r²SCAN+rVV10 gives Ta3N5(001) (Cmcm) covered by ScAlN2(100) (Pmc21) [wurtzite (11-20)] an interface separation energy of 2.49 J/m², a shortest nearest-neighbor distance across the interface of 1.92 Å and an interfacial dipole of -0.99 eV.

r²SCAN+rVV10 gives the RuAl(110)/SrF2(110) interface an interlayer distance at the interface of 2.34 Å.

r²SCAN+rVV10 gives Pm-3m HoHg(110) on Pm-3n W(110) an interface separation energy of 3.47 J/m², a shortest nearest-neighbor distance across the interface of 2.77 Å and a contact potential of -0.97 eV.

HSE06 with spin–orbit coupling predicts that the interface of AlAs with GaAs0.875P0.125 on GaAs(110) has a conduction-band offset (GaAs0.875P0.125 minus AlAs) of -0.044 eV, a valence-band offset (AlAs minus GaAs0.875P0.125) of -0.538 eV, a computed Eg(AlAs) of 1.969 eV and a computed Eg(GaAs0.875P0.125) of 1.387 eV.

r²SCAN+rVV10 predicts that WN(0001) (P-6m2) covered by TiGa3(101) (I4/mmm) has an interface separation energy of 4.71 J/m², a shortest nearest-neighbor distance across the interface of 2.52 Å and a contact potential of -0.76 eV.

HSE06 with spin–orbit coupling gives the interface of CdS0.1875Se0.8125 with Cd0.875Mg0.125S0.4375Se0.5625 on ZnTe(001) a conduction-band offset (Cd0.875Mg0.125S0.4375Se0.5625 minus CdS0.1875Se0.8125) of 0.175 eV, a valence-band offset (CdS0.1875Se0.8125 minus Cd0.875Mg0.125S0.4375Se0.5625) of 0.143 eV, a computed Eg(CdS0.1875Se0.8125) of 1.474 eV and a computed Eg(Cd0.875Mg0.125S0.4375Se0.5625) of 1.792 eV.

r²SCAN+rVV10 with HSE06 band edges gives F-43m BeS(110) on Fm-3m Mg2Sn(110) a valence-band offset (BeS minus Mg2Sn) of -3.10 eV and a conduction-band offset (BeS minus Mg2Sn) of 0.93 eV.

r²SCAN+rVV10 predicts that P63/mmc Re(10-10) on P-1 HfZrO4(110) [baddeleyite (110)] has a shortest nearest-neighbor distance across the interface of 1.96 Å and an interfacial dipole of 1.40 eV.